Calculated properties

tetragonal Sn<sub>2</sub>Ni<sub>4</sub>Sr (I4/mcm) by DFT (LDA) => E<sub>form</sub> -0.37 eV/atom